Computed values

compound, case, method, remark, base-10 logarithm of the forward reaction rate constant in s⁻¹ at 200 °C, base-10 logarithm of the forward reaction rate constant in s⁻¹ at 300 °C, base-10 logarithm of the forward reaction rate constant in s⁻¹ at 400 °C, log10 of the reactive sticking coefficient at 300 °C
the reaction Ir(C2H4)2(acac)* → Ir(C2H4)(acac)* + C2H4* on Ir(111) precovered with 23.0 B per nm², "1.61 nm² cell, acac: acetylacetonate", harmonic transition-state theory on optB88-vdW//rev-vdW-DF2, "the same calculation in rev-vdW-DF2 missed its lab check on clean surfaces' barriers; the layer has a lower arrangement that the search missed; the search may have missed a lower arrangement of the layer; DFT didn't follow the whole path; may be too fast, as any rise to the separated fragments isn't counted", 2.3, 3.9, 5.1, 0.0